DFT results

r2SCAN run on SrO2 (Immm, orthorhombic) finished: energy relative to the C2/c phase = 17.12 meV atom⁻¹